Computed values

r2SCAN meta-GGA predicts that the PdAuIn2 (10-10) surface (space group P-3m1) (slab thickness = 7.3 Å) has a work function of 3.94 eV.
DFT (PBEsol) predicts that Ti2TaNbAl12 (space group P4/mmm) has an incompressibility of 123 GPa.
v2-sregTM gives W4Mo5 (space group I4/mmm) a density of states N(E) averaged over approximately E_F ± 0.4 eV of 0.578 states/eV per atom.
HSEsol gives the (100) surface of In4S3Se3 (space group C2) (9.8 Å film) an ionization potential of 6.38 eV.
HSE06 hybrid DFT gives Ba2BiTaO6 (space group C2/m) an a of 10.44 angstrom, a lattice parameter b of 6.039 angstrom and a c lattice constant of 6.093 angstrom.
r2SCAN meta-GGA predicts that the point defect V_Ti[0] (site 2 of 2) in HfTi2SiO8 (space group Imm2) (supercell size: 48 atoms, reference: pure elements) (remark: doubtful: the cell's symmetry or starting geometry may have kept it from a lower structure) has a defect formation enthalpy ΔH_f of 14.84 eV.
MACE-MPA-0 (machine-learned potential) predicts that the point defect As_Ta in gamma′-TaCo3 (1-in-8 replacement) has an energy of substitution of 1.42 eV.
WC predicts that the point defect Cr_Mo (next to 2 Mo, 4 Nb and 2 Ti) in TiNb2Mo5 (space group I4/mmm) (5% Cr doping) (remark: doubtful: the k-mesh, or the interpolation on it, may be too coarse) has a density of states N(E) averaged over approximately E_F ± 0.4 eV of 0.809 states/eV per atom.